According to HSE06, zinc-site aluminum in ordered ZnTe₀.₂Se₀.₈ (space group I4̄m2, #119) (site 4e at 0 0 0.4) has a (+1/0) charge transition level above the VBM of 2.05 eV and a (+1/0) charge transition level below the CBM of 0.02 eV.